Calculated properties

a-In-Zn-O (cation ratio In:Zn = 1:3), Zn atom (neighbours O at 1.94, 1.95, 2.03 and 2.04 Å; H at 1.85 Å; nearest metal In at 2.85 Å; 1.85 Å from the defect) at interstitial H (charge 0; as H on metal; nearest metals Zn at 1.8 Å, Zn at 2.0 Å, In at 2.3 Å, In at 3.0 Å and Zn at 3.1 Å) / r²SCAN (remark: a learned potential made the glass; the structure isn't a minimum in HSE06; the isotropic part lacks core polarization; this form is never the stable one in HSE06) / isotropic ⁶⁷Zn hyperfine coupling: -42.6 MHz / principal ⁶⁷Zn hyperfine value (smallest in size): -35.1 MHz / principal ⁶⁷Zn hyperfine value (middle in size): -39.4 MHz / principal ⁶⁷Zn hyperfine value (largest in size): -53.2 MHz
amorphous InGaZnO4, Zn atom (neighbours O at 1.87, 1.91, 1.94 and 2.09 Å; nearest metal Zn at 3.07 Å; 3.91 Å from the defect) at interstitial H (charge 0; as H on metal; nearest metals Zn at 1.7 Å, Ga at 2.4 Å, In at 2.7 Å, Zn at 2.8 Å and Ga at 2.9 Å) / r²SCAN (remark: a learned potential made the glass; the structure isn't a minimum in HSE06; the isotropic part lacks core polarization; this form is never the stable one in HSE06) / isotropic ⁶⁷Zn hyperfine coupling: -4.0 MHz / principal ⁶⁷Zn hyperfine value (smallest in size): -1.1 MHz / principal ⁶⁷Zn hyperfine value (middle in size): -4.4 MHz / principal ⁶⁷Zn hyperfine value (largest in size): -6.6 MHz
a-InGaZnO (In:Ga:Zn = 1:2:1), Zn atom (neighbours O at 1.92, 1.94, 2.05 and 2.23 Å; nearest metal Zn at 2.90 Å; 2.14 Å from the defect) at an O vacancy (charge +1; the missing O was bonded to 1 In, 1 Ga and 1 Zn; nearest metals Ga at 1.9 Å, In at 2.1 Å, Zn at 2.1 Å, Zn at 3.4 Å and Ga at 3.5 Å) / HSE06 on r²SCAN geometries (remark: not checked against measurements; a learned potential made the glass; the isotropic part lacks core polarization; this form is never the stable one in HSE06) / isotropic ⁶⁷Zn hyperfine coupling: 27.0 MHz / principal ⁶⁷Zn hyperfine value (smallest in size): 24.9 MHz / principal ⁶⁷Zn hyperfine value (middle in size): 25.6 MHz / principal ⁶⁷Zn hyperfine value (largest in size): 30.6 MHz
a-InGaZnO (In:Ga:Zn = 1:3:6), Zn atom (neighbours O at 1.88, 1.96, 2.03 and 2.06 Å; nearest metal Zn at 2.80 Å; 2.29 Å from the defect) at an O vacancy (charge +1; the missing O was bonded to 1 Ga and 3 Zn; nearest metals Zn at 1.8 Å, Zn at 2.1 Å, Zn at 2.3 Å, Ga at 2.7 Å and Zn at 2.9 Å) / HSE06 on r²SCAN geometries (remark: not checked against measurements; a learned potential made the glass; the isotropic part lacks core polarization; this form is never the stable one in HSE06) / isotropic ⁶⁷Zn hyperfine coupling: -3.4 MHz / principal ⁶⁷Zn hyperfine value (smallest in size): -2.6 MHz / principal ⁶⁷Zn hyperfine value (middle in size): -3.4 MHz / principal ⁶⁷Zn hyperfine value (largest in size): -4.2 MHz
a-Ga-Zn-O (cation ratio Ga:Zn = 2:1), Zn atom (neighbours O at 1.88, 1.92, 2.00 and 2.12 Å; nearest metal Ga at 2.81 Å; 7.08 Å from the defect) at an O vacancy holding one H (charge 0; as H on metal; the missing O was bonded to 2 Ga and 1 Zn; nearest metals Zn at 1.8 Å, Ga at 1.8 Å, Ga at 2.4 Å, Ga at 3.0 Å and Ga at 3.3 Å) / r²SCAN (remark: not checked against measurements; a learned potential made the glass; the isotropic part lacks core polarization; this form is never the stable one in HSE06) / isotropic ⁶⁷Zn hyperfine coupling: 18.9 MHz / principal ⁶⁷Zn hyperfine value (smallest in size): 18.2 MHz / principal ⁶⁷Zn hyperfine value (middle in size): 18.3 MHz / principal ⁶⁷Zn hyperfine value (largest in size): 20.2 MHz
amorphous Ga-Zn oxide (Ga:Zn = 1:5), Zn atom (neighbours O at 1.97, 1.98, 2.01 and 2.04 Å; H at 1.82 Å; nearest metal Zn at 2.82 Å; 1.82 Å from the defect) at interstitial H (charge 0; as H on metal; nearest metals Zn at 1.8 Å, Zn at 1.8 Å, Zn at 2.7 Å, Zn at 2.9 Å and Zn at 2.9 Å) / LAK on r²SCAN geometries (remark: a learned potential made the glass; the isotropic part lacks core polarization; this form is never the stable one in HSE06) / isotropic ⁶⁷Zn hyperfine coupling: -45.4 MHz / principal ⁶⁷Zn hyperfine value (smallest in size): -30.9 MHz / principal ⁶⁷Zn hyperfine value (middle in size): -42.8 MHz / principal ⁶⁷Zn hyperfine value (largest in size): -62.6 MHz
a-In-Zn-O (cation ratio In:Zn = 1:5), Zn atom (neighbours O at 1.92, 1.99 and 2.06 Å; nearest metal Zn at 2.99 Å; 1.9 Å from the defect) at an O vacancy (charge +1; the missing O was bonded to 4 Zn; nearest metals Zn at 1.8 Å, Zn at 1.9 Å, Zn at 2.0 Å, Zn at 2.5 Å and Zn at 3.2 Å) / LAK on r²SCAN geometries (remark: not checked against measurements; a learned potential made the glass; the isotropic part lacks core polarization; this form is never the stable one in HSE06) / isotropic ⁶⁷Zn hyperfine coupling: 110 MHz / principal ⁶⁷Zn hyperfine value (smallest in size): 101 MHz / principal ⁶⁷Zn hyperfine value (middle in size): 104 MHz / principal ⁶⁷Zn hyperfine value (largest in size): 126 MHz
a-InGaZnO (In:Ga:Zn = 1:1:2), Zn atom (neighbours O at 1.92, 1.94, 2.11, 2.14 and 2.26 Å; nearest metal Zn at 2.77 Å; 3.85 Å from the defect) at interstitial H (charge 0; as H on metal; nearest metals Zn at 1.7 Å, Zn at 1.7 Å, Ga at 2.7 Å, Zn at 3.1 Å and In at 3.2 Å) / r²SCAN (remark: a learned potential made the glass; the structure isn't a minimum in HSE06; the isotropic part lacks core polarization; this form is never the stable one in HSE06) / isotropic ⁶⁷Zn hyperfine coupling: -6.9 MHz / principal ⁶⁷Zn hyperfine value (smallest in size): -4.7 MHz / principal ⁶⁷Zn hyperfine value (middle in size): -7.0 MHz / principal ⁶⁷Zn hyperfine value (largest in size): -9.0 MHz
a-InGaZnO (In:Ga:Zn = 1:1:4), Zn atom (neighbours O at 1.90, 1.92, 1.94 and 2.12 Å; nearest metal Zn at 2.66 Å; 3.96 Å from the defect) at interstitial H (charge 0; as H on metal; nearest metals Zn at 1.7 Å, Zn at 2.0 Å, Zn at 3.0 Å, Zn at 3.2 Å and In at 3.3 Å) / HSE06 on r²SCAN geometries (remark: a learned potential made the glass; the structure isn't a minimum in HSE06; the isotropic part lacks core polarization; this form is never the stable one in HSE06) / isotropic ⁶⁷Zn hyperfine coupling: -7.0 MHz / principal ⁶⁷Zn hyperfine value (smallest in size): -6.3 MHz / principal ⁶⁷Zn hyperfine value (middle in size): -6.7 MHz / principal ⁶⁷Zn hyperfine value (largest in size): -7.9 MHz
a-InGaZnO (In:Ga:Zn = 1:3:2), Zn atom (neighbours O at 1.94, 1.97, 2.01 and 2.02 Å; nearest metal Ga at 3.17 Å; 5.7 Å from the defect) at an O vacancy holding one H (charge 0; as H on metal; the missing O was bonded to 1 In, 1 Ga and 2 Zn; nearest metals Ga at 1.6 Å, Zn at 1.9 Å, In at 2.6 Å, Zn at 2.6 Å and Zn at 3.6 Å) / LAK on r²SCAN geometries (remark: not checked against measurements; a learned potential made the glass; it may ionize in a larger cell; the isotropic part lacks core polarization; this form is never the stable one in HSE06) / isotropic ⁶⁷Zn hyperfine coupling: 14.2 MHz / principal ⁶⁷Zn hyperfine value (smallest in size): 13.3 MHz / principal ⁶⁷Zn hyperfine value (middle in size): 13.6 MHz / principal ⁶⁷Zn hyperfine value (largest in size): 15.6 MHz
amorphous Ga-Zn oxide (Ga:Zn = 1:1), Zn atom (neighbours O at 1.95, 1.96, 1.97 and 2.08 Å; nearest metal Ga at 3.09 Å; 4.89 Å from the defect) at an O vacancy (charge +1; the missing O was bonded to 1 Ga and 3 Zn; nearest metals Ga at 1.8 Å, Zn at 2.1 Å, Zn at 2.7 Å, Ga at 2.8 Å and Zn at 3.1 Å) / LAK on r²SCAN geometries (remark: not checked against measurements; a learned potential made the glass; the isotropic part lacks core polarization; this form is never the stable one in HSE06) / isotropic ⁶⁷Zn hyperfine coupling: 10.8 MHz / principal ⁶⁷Zn hyperfine value (smallest in size): 9.9 MHz / principal ⁶⁷Zn hyperfine value (middle in size): 10.0 MHz / principal ⁶⁷Zn hyperfine value (largest in size): 12.4 MHz
a-InGaZnO (In:Ga:Zn = 4:2:3), Zn atom (neighbours O at 1.88, 1.99, 2.02 and 2.13 Å; nearest metal Zn at 2.79 Å; 4.58 Å from the defect) at an O vacancy (charge +1; the missing O was bonded to 2 In and 1 Zn; nearest metals In at 2.0 Å, Zn at 2.1 Å, In at 2.2 Å, Ga at 3.5 Å and In at 3.5 Å) / HSE06 on r²SCAN geometries (remark: not checked against measurements; a learned potential made the glass; it may ionize in a larger cell; the isotropic part lacks core polarization; this form is never the stable one in HSE06) / isotropic ⁶⁷Zn hyperfine coupling: 24.8 MHz / principal ⁶⁷Zn hyperfine value (smallest in size): 23.8 MHz / principal ⁶⁷Zn hyperfine value (middle in size): 23.9 MHz / principal ⁶⁷Zn hyperfine value (largest in size): 26.7 MHz